Calculated properties

transition-state theory with Eckart tunneling on r2SCAN-D4//ωB97X-D3(BJ) predicts that the ligand-exchange pathway from SiF(CH3)3 + Al(CH3)3 to Si(CH3)4 + Al(CH3)2F in the gas phase (remark: not checked against measurements) has a log10 of the high-pressure-limit rate constant (cm³ molecule⁻¹ s⁻¹) at 100 °C of -24.3, a log10 of the high-pressure-limit rate constant (cm³ molecule⁻¹ s⁻¹) at 200 °C of -22.3, a log10 of the high-pressure-limit rate constant (cm³ molecule⁻¹ s⁻¹) at 300 °C of -21.0 and a log10 of the high-pressure-limit rate constant (cm³ molecule⁻¹ s⁻¹) at 400 °C of -20.1.
r2SCAN + Landauer transport predicts that the O-decorated Σ5(001) twist GB in fcc-Ir (substituted for Ir, areal solute concentration 1.35 atoms/nm²) (remark: this method missed its lab check on pure metals' clean boundaries; may not be converged) has an added area-specific resistance vs. the undoped boundary of 0.075 fΩ m², a specific resistance of 0.679 fΩ m², a mean electron reflection probability of 57.9 % and a specific Landauer conductance (per unit area) of 0.8533 ×10¹⁵ S/m².
rev-vdW-DF2 gives N2 adsorbed on Mo(110) with a precoverage of 4.5 N(CH3)2 nm⁻² (lateral cell area: 1.12 nm²) a Bader charge on the adsorbate (net) of -1.44 e, an adsorption-induced work function shift Δφ of 0.12 eV and a highest adsorbate normal-mode frequency (harmonic approximation) of 1108 cm^-1.
optB88-vdW//rev-vdW-DF2 predicts that the splitting of Al(C2H5)F2* into AlF2* and C2H5* on the NiAl(100) surface with aluminum as the outermost layer (remark: this method puts whole depositions too far uphill) has a reaction energy relative to isolated adsorbed species, without coadsorbate interactions of 0.08 eV.
CCSD(T)//ωB97X-D3(BJ) predicts that gaseous TaOI (name: iodooxotantalum) (remark: not checked against measurements; a ground state's spin is unsure; lacks much of the ion's spin-orbit lowering) has an electron affinity (adiabatic) of 2.05 eV.
r2SCAN+rVV10 gives the band of the scissor of NH2 bonded to Si (mixed with the scissor of NH2 bonded to Hf; scissor of NH2 bonded to Hf and Si; 4 modes per cell) at the reacting site after the step N-HfCl(NH2)2* + NH3 → N-Hf(NH2)3* + HCl (earlier: HfCl4 binds at N-H and loses Cl as HCl, then NH3 replaces the grafted group's Cl with NH2, releasing HCl (twice)) on β-Si3N4(0001) covered with NH2 (6.0 nm⁻²) and NH (6.0 nm⁻²) (A_cell = 1.5 nm²) (remark: such values missed their lab check in r2SCAN+rVV10; the product may have lower forms) an intensity-weighted ⟨ν̃_harm⟩ of 1575 cm^-1 and a harmonic band position after H → D exchange of 1170 cm^-1.
r2SCAN + T-matrix and Boltzmann transport gives a substitutional tellurium atom in diamond (carbon) (1 × 10²⁰ cm⁻³ defects in the +1 charge state, 1 unpaired electron each, excluding scattering by free carriers) (remark: this method missed its lab check on dopants that give free carriers; leaves out scattering by the defect's spin or reorientation) an average rate of phonon scattering by defects at 4 THz from bond-stiffness changes alone of 2.6 ns⁻¹, an average rate of phonon scattering by defects at 6 THz from bond-stiffness changes alone of 22 ns⁻¹, an average rate of phonon scattering by defects at 8 THz from bond-stiffness changes alone of 180 ns⁻¹, an average rate of phonon scattering by defects at 12 THz from bond-stiffness changes alone of 210 ns⁻¹, an average rate of phonon scattering by defects at 16 THz from bond-stiffness changes alone of 150 ns⁻¹ and an average rate of phonon scattering by defects at 24 THz from bond-stiffness changes alone of 120 ns⁻¹.
HSE predicts that a silicon vacancy close to the Si(001)/HfO2 interface (3.0 Å into the Si from interface 2, the lower (001) face of Si against HfO2, at a site bonded to 4 Si) (remark: one site in one model; a nearby site is lower; a lower state of another sort isn't counted; not converged with the cell's size; this method missed its lab check; includes rebonding) has an energy level above the valence band of silicon for a vertical change of charge state from +2 to +1 of 0.22 eV, a lattice relaxation energy following the vertical +2 → +1 transition of 0.22 eV, an energy level above the valence band of silicon for a vertical change of charge state from +1 to +2 of -0.31 eV, a lattice relaxation energy following the vertical +1 → +2 transition of 0.31 eV and a mass-weighted structural difference between the equilibrium geometries in charge states +2 and +1 of 8.6 amu^½ Å.
r2SCAN+rVV10 on rev-vdW-DF2 geometries predicts that an ordered monolayer of the thiol C10H5F17S (R-SH → RS* + H*, R = 1H,1H,2H,2H-perfluorodecyl, H* on a surface anion) on Al2O3(1-102) (α phase, clean surface) (coverage 2.05 molecules nm⁻², 1 per surface cell) (remark: this kind of calculation missed its lab check; such changes were mostly too negative) has a Φ_coated − Φ_uncoated (step in E_vac at zero band bending) of 0.06 eV.
HSE06 (relaxed in HSE06) gives F on O's site in amorphous In-Ga-Zn oxide (In:Ga:Zn = 2:1:3) (mean over sites) (remark: a learned potential made the glass; not checked against measurements; some of the neutral vacancies are shallow in r2SCAN, and may ionise in a larger cell) a Fermi level, counted upwards from the conduction band minimum, at which the ion takes two electrons and parts into a neutral O vacancy and a distant ion (charge +1) of 0.67 eV.
HSE predicts that N on O's site next to P on Si's site in HfSiO4 [I41/amd] (charge +1, spin 1/2, about Cs symmetry, nucleus: Hf with 7 O at 2.11 to 2.42 Å and 1 N at 2.32 Å, 2.32 Å from the atom with the most spin) (remark: the isotropic part lacks core polarization) has a ¹⁷⁷Hf isotropic hyperfine parameter a_iso of -14.7 MHz and an axial part (A∥ − A_iso)/2 of the ¹⁷⁷Hf hyperfine tensor of -0.58 MHz.
ωB97M-V without VV10//ωB97X-D3(BJ) gives gaseous BCpMe2 (name: (cyclopentadienyl)dimethylborane) (remark: not checked against measurements) an isotropic static electronic polarizability of 14.3 Å3.
r2SCAN+rVV10 on r2SCAN geometries predicts that an excess Mn atom in non-crystalline InGaZnO4 (q = +3, mean over supercells) (remark: not checked against measurements; a learned potential made the glass; a lower path may be missing) has an E_m for migration 10 Å away from the lowest-energy site of 3.10 eV.
r²SCAN gives interstitial O near the interface of amorphous SiO2 on amorphous InGaZnO4 (3.7 Å into the amorphous InGaZnO4 from interface 1, bonded to 1 O at charge +2, bonded to 2 Ga + 1 In at charge -2) (remark: one site in one model; a metastable level in HSE06; the glass itself may hold the carrier; includes a wider rearrangement of the stack; not converged with the cell's size; its depth differs with its charge; the same calculation in HSE06 missed its lab check) a (-1/-2) charge transition level above the VBM of amorphous InGaZnO4 of 0.87 eV.
harmonic transition-state theory on optB88-vdW//rev-vdW-DF2 predicts that the reaction Rh(acac)(CO)2* → Rh(acac)(CO)* + CO* on Rh(211) precovered with 7.3 CO per nm² (1.78 nm² cell, acac: acetylacetonate) (remark: the same calculation in rev-vdW-DF2 missed its lab check on clean surfaces' barriers; may be too fast, as any rise to the separated fragments isn't counted) has a log10 of the rate constant of the forward reaction in s⁻¹ at 200 °C of 10.5, a log10 of the rate constant of the forward reaction in s⁻¹ at 300 °C of 10.9, a log10 of the rate constant of the forward reaction in s⁻¹ at 400 °C of 11.2 and a log10 of the reactive sticking probability at 300 °C, assuming no blocking by the layer of 0.0.
LAK on r2SCAN geometries predicts that an O atom (bonded to 1 In and 2 Ga; 3.52 Å from the defect) at an O vacancy with one H 4.3 Å away (charge +1; as H on metal; the missing O was bonded to 2 In and 1 Ga; the metals nearest to the vacant site are Ga at 1.9 Å, In at 2.4 Å, In at 2.9 Å, Zn at 3.3 Å and Zn at 4.0 Å) in low-density amorphous InGaZnO4 (4.75 g/cm³) (remark: such values missed their lab check; a learned potential made the glass) has a C_Q(¹⁷O) of 4.74 MHz.
HSE06 ΔSCF on r2SCAN+rVV10 geometries gives a C atom (bonded to 3 H and C; one of 2 alike) of intact adsorbed acetylacetone (enol) on unterminated 4H-SiC(11-20) surface (coverage = 0.93/nm2) (remark: not checked against measurements; at best metastable, as a reacted form is lower) a ΔBE(C 1s) relative to the C bonded to 3 H and C in gaseous acacH, average of 2 such atoms of -1.60 eV.
HSE predicts that a cadmium dopant on a zirconium site in zircon (ZrSiO4) (each chemical potential set to the energy per atom of the pure element) (remark: a hybrid suits this metal reservoir poorly; not checked against measurements) has a defect formation energy at mid-gap of 8.49 eV, a most stable charge state with the Fermi level at midgap of -2 e, an E_form at the VBM (q = 0) of 12.93 eV and an E_form at the VBM (q = -2) of 14.95 eV.
DD-PBE0 on HSE06 geometries gives an yttrium dopant on a hafnium site neighboring a tungsten dopant on a hafnium site in monoclinic hafnium(IV) oxide (charge 0, spin 1/2, about C1 symmetry, nucleus: O with 1 W at 2.11 Å and 3 Hf at 2.17 to 2.27 Å, 2.11 Å from the atom with the most spin) a ¹⁷O isotropic hyperfine coupling constant of -0.38 MHz, an axial component of the ¹⁷O hyperfine tensor, (A∥ − A_iso)/2 of -4.88 MHz, a ¹⁷O quadrupole coupling constant of -2.37 MHz and a net unpaired spin inside the atomic Voronoi polyhedron of 0.037 electrons.
RPBE predicts that barium difluoride [Fm-3m] (cubic fluorite, shear plane (001), shear direction [100], all other σ_ij = 0) (remark: the same calculation in r2SCAN missed its lab check; in r2SCAN an instability sets in before the peak) has an ideal shear strength (ISS) taken as the first peak in true stress of 5.10 GPa.
r2SCAN+rVV10 predicts that polar orthorhombic (Pca21) HfO2 with In on 6.25% of the cation sites and compensating vacancies on 1.56% of the O sites ((001) film at -2% biaxial strain, one quasi-random Hf30In2O63 cell, uniform polarization reversal with the polar and spacer layers swapping roles) (remark: this method missed its lab check; real films switch at far lower fields) has an intrinsic switching field from the maximum slope of the energy path, forward of 16.2 MV/cm and an E_c (intrinsic, max. path slope, backward) of 14.8 MV/cm.
r2SCAN-D4//ωB97X-D3(BJ) gives the homogeneous gas reaction in which IrH(PF3)3 oxidatively adds N2H4 to afford IrH(NH2)2(PF3)3 (remark: the same calculation in ωB97M-V missed its lab check on transition metals' reaction enthalpies; a species has a lower, rearranged form; strong spin-orbit coupling is left out; a species is a high-lying triplet, not what would really form) an enthalpy change of the reaction at 298 K of 70.3 kJ mol⁻¹.
rev-vdW-DF2 predicts that Mn_5/ZnO(10-10) (wurtzite, bare surface) (best structure from the search, no reaction with the substrate) (remark: the same calculation in r2SCAN+rVV10 missed its lab check; the flat form isn't level) has an E_bind per atom, free-atom reference (positive = stable) of 2.52 eV.
HSE predicts that C on Ga's site with added H near the interface of Si3N4 on the polar faces of GaN (d = 3.7 Å into GaN, interface 1: Ga-polar GaN(0001)/Si3N4) (remark: one site in one model; the passivant doesn't stay bonded at the defect; not checked against measurements) has an E_b(H) at constant q = +2 (vs. free H atom, E_b > 0 means bound) of 4.34 eV, an E_b(H) at constant q = +1 (vs. free H atom, E_b > 0 means bound) of 2.94 eV, an energy gain upon attaching an isolated hydrogen atom with the electron chemical potential at the VBM of GaN of 4.34 eV and a binding energy with respect to free atomic hydrogen for a mid-gap Fermi level in GaN (positive means favourable) of 3.54 eV.
r²SCAN gives the Ir(111)/bcc Ta(110) CSL heterointerface containing Si (0.77 nm² of interface per solute atom, supercell with 6:5 surface cells, rotation angle 19.5°, in-plane strains in Ta of 0.8% and -1.3%) (remark: this method missed its lab check; an idealized interface, with no sites tried inside the Ta; the conductor would break within itself first) a ΔW_sep per solute atom (Rice-Wang), solute on the Ir fracture surface, negative for embrittlement of -0.67 eV and a change in work of separation per unit area (solute on the Ir fracture surface) of -0.14 J m⁻².
ωB97M-V/C-PCM//B3LYP-D4 predicts that Mo–O bond cleavage in MoO2(OH)-OMoO2OH (a cluster model of MoO3) by HF in aqueous solution (2 added explicit waters, c(etchant) = 1 mol/L, via initial addition of the new group to the metal) (remark: this method missed its lab check; the metal has fewer neighbors than in many solids, so may react far more easily than its film; the metal may hold too few waters; ωB97M-V's barriers on metals are below measured ones; forms with a further bridge, which can be much lower, were left out) has a ΔG‡ at 25 °C (maximum rise in G from the reactants or any prior minimum) of 33.8 kJ mol⁻¹ and a log₁₀(k_TST/s⁻¹) per bond (25 °C, [etchant] = 1 M) of 6.9.
HSE gives an interfacial As dangling bond backed by three Ga, with F added, in HfO2/GaAs(110) (0.9 Å into the GaAs from interface 1, its upper (110) face against HfO2) (remark: one site in one model; shallow levels aren't counted; a lower structure may be missing; the passivant doesn't stay bonded at the defect; the defect moves or rebonds away from this site) a charge state stable throughout the band gap of GaAs of -2 e.
HSE06 on r2SCAN geometries gives an O atom (bonded to 3 Ga and 1 Zn; to 3 Ga without the defect; 3.20 Å from the defect) at an O vacancy holding two H (charge +2; as one H on metal and a hydroxyl; the missing O was bonded to 1 In, 1 Ga and 1 Zn; nearest metals Ga at 2.1 Å, Zn at 2.2 Å, In at 2.7 Å, Ga at 2.8 Å and Zn at 3.1 Å) in amorphous In-Ga-Zn-O (In:Ga:Zn = 1:4:1) (remark: such values missed their lab check; a learned potential made the glass) a C_Q(¹⁷O) of -2.80 MHz.
HSE predicts that palladium at an interstitial site in indium aluminum arsenide In3AlAs4 [P-43m] (alloy with an ordered atomic arrangement) (remark: a lower state may be missing; spin-orbit coupling matters here, and is left out; less sure for a partly filled d or f shell; this method missed its lab check) has a donor level (+/0) above E_v of 0.16 eV and a donor level (+/0) below E_c of 0.88 eV.
r2SCAN + one-dimensional multiphonon theory with HSE06 coupling predicts that an oxygen vacancy neighboring a scandium dopant on a hafnium site in hafnium zirconate [Pc] (at an O site coordinated by 2 Hf and 1 Zr (mean distance 2.11 Å), magnetic moment 0 μB in charge state +1 and 1 μB in charge state 0) (remark: from an extrapolated curve; near or past the s-wave limit, so it only shows fast capture; such values missed their lab check badly, and real capture can be far faster) has an electron capture cross section by direct multiphonon emission at room temperature for the defect in charge state +1 of 1.6e-13 cm².
GGA-PBEsol gives the band of the Si-O stretch of OH bonded to Si (mixed with the antisymmetric Si-O stretch of O bonded to two Si; the lower in wavenumber of 2 such; one mode per cell) at the reacting site after the step O-H* + O-Si(nPr)Cl2* → (O)2Si(nPr)Cl* + HCl (earlier: Si(nPr)Cl3 binds at O-H and loses Cl as HCl) on amorphous SiO2 surface with 4.1 OH groups per nm² (A_cell = 1.5 nm²) (remark: one small patch, and a learned potential made the glass; the product may have lower forms) a mean length of the bonds involved in the stretch of 1.620 Å.
r²SCAN predicts that an O atom (bonded to 2 Ga and 1 Zn; 3.10 Å from the defect) at an O vacancy with one H 3.9 Å away (charge -1; as H on metal; the missing O was bonded to 2 Ga and 2 Zn; the metals nearest to the vacant site are Ga at 1.4 Å, Ga at 1.7 Å, Ga at 2.1 Å, Ga at 3.0 Å and Ga at 3.6 Å) in amorphous oxide of Ga and Zn in the atomic ratio 5:1 (remark: such values missed their lab check; a learned potential made the glass; metals trap two of the electrons) has a C_Q(¹⁷O) of 5.93 MHz and an EFG asymmetry parameter η of 0.52.